Computed values

La2 Pd5 Si2 (space group No. 123), neutral palladium on the lanthanum site (PdLa) (12-fold site), 36-atom cell, from the pure elements | PBEsol | E_form: 2.66 eV
Al1 Ta2 (space group No. 141), neutral nitrogen in an interstitial position (N(i)), 24-atom cell, Al-rich | r2SCAN+SOC (remark: doubtful: it includes the strain energy of another functional's geometry) | E_form: -1.56 eV